| compound | space group | system | functional | remark | result |
|---|---|---|---|---|---|
| amorphous Ga-Zn oxide (Ga:Zn = 5:1) | - | O atom (neighbours Ga at 1.88 Å (which has 5 O), Ga at 1.88 Å (5 O), Ga at 1.93 Å (5 O); 3.79 Å from the defect) at interstitial H (charge -1; as H on metal; nearest metals Ga at 1.6 Å, Ga at 2.1 Å, Ga at 2.5 Å, Ga at 3.0 Å and Ga at 3.7 Å) | HSE06 on r²SCAN geometries | such values missed their lab check; a learned potential made the glass; usually not the lowest form at this charge; includes a lasting rearrangement of the glass | C_Q (e²qQ/h) of ¹⁷O 4.53 MHz; EFG tensor asymmetry 0.37 |
| N vacancy close to the GaN(0001)/Al$_2$SiO$_5$ interface | - | at a depth of 1.5 Å in GaN, measured from interface 1 between its Ga face (0001) and Al$_2$SiO$_5$ | DFT-r2SCAN | one site in one model; a metastable level in HSE06; the same calculation in HSE06 missed its lab check | E(0/-1) − E$_V$, with E$_V$ of GaN 2.19 eV |
| reaction of the F⁻ anion with Zr(OH)$_3$–OZr(OH)$_3$ (model compound for ZrO$_2$) that cleaves the Zr–O linkage in water | - | no further explicit waters, etchant at 1 mol/L, a path on which the metal first binds the new group | ωB97M-V/C-PCM//B3LYP-D4 | this method missed its lab check; the change with temperature is unreliable; the metal has fewer neighbors than in many solids, so may react far more easily than its film; the metal may hold too few waters; with so few waters the barrier may be far off; ωB97M-V's barriers on metals are below measured ones; forms with a further bridge, which can be much lower, were left out | log10(k$_{Eyring}$/s⁻¹) per bond at 80 °C with 1 mol/L etchant -5.5 |
| cubic RuTi | Pm$\bar{3}$m, #221 | cleavage fracture on (111) planes, cleaved between atomic layers 0.89 Å apart, one surface Ti-terminated and the other Ru-terminated | DFT-r2SCAN | not checked against measurements; r2SCAN probably overstates the clean faces' magnetism | relaxed work of separation W$_{sep}$ in the 1×1 surface cell (both surfaces combined) 6.20 J/m2; unrelaxed work of separation (both surfaces combined) 6.65 J/m2; maximum traction under rigid separation 38.6 GPa; separation δ at maximum traction 0.66 Å; unrelaxed work of separation per bond broken 0.56 eV |